Formula	Case	Theory	Remark	¹⁷O C_Q [MHz]
InGaZnO4 in the amorphous state	O atom (bonded to 3 In and 1 Zn; 3.87 Å from the defect) at an O vacancy (charge 0; the missing O was bonded to 1 In and 3 Zn; nearest metals Zn at 1.7 Å, Zn at 1.9 Å, In at 2.0 Å, Zn at 2.5 Å and Ga at 3.5 Å)	LAK on r²SCAN geometries	such values missed their lab check; a learned potential made the glass; it may ionize in a larger cell	3.05